Task: estimate the result of a mean-field microkinetic model on r2SCAN+rVV10//rev-vdW-DF2 (worse than guessing on published processes) for the thermal ALD cycle W(CH₃)₆ / purge / O₃ / purge for W on W(110) (doses: 10 Pa for 2 s then 100 Pa for 10 s, with 5 s purges) (remark: this model missed its lab check; the growth of metal is probably false, as such processes give oxides; the model has no sink for the precursor's carbon, so any that stays limits growth; saturation is unsure, as dense layers rebuild the surface; self-limited growth).
Answer: net W loading per cycle at T = 300 °C 2.2 atoms/nm² and net W loading per cycle at T = 400 °C 2.2 atoms/nm²